First-principles data

1. Cs2Mn3CrF12 (space group R-3m): HSE06 highest Mn on-site moment magnitude within atom-centered spheres 3.96 μB, highest Cr on-site moment magnitude within atom-centered spheres 2.46 μB
2. Na2MnSnCl6 (space group R3): HSE06 highest Mn on-site moment magnitude within atom-centered spheres 4.49 μB
3. CaNiH4 (space group Cmcm): HSE06 highest Ni on-site moment magnitude within atom-centered spheres 1.06 μB
4. KCe2Cl4F3 (space group Cmmm): HSE06 highest Ce on-site moment magnitude within atom-centered spheres 0.94 μB